Computed values

According to PBE, a two-dimensional structure of SnSe (remark: without LO-TO splitting) has a highest optical phonon frequency at Γ of 194 cm^-1.
According to EAM (force field), B2 NiAl in Pm-3m (biaxial ε$_{∥}$ = -1.6%, (110) plane) (remark: without LO-TO splitting) has a highest optical phonon frequency at Γ of 353 cm^-1.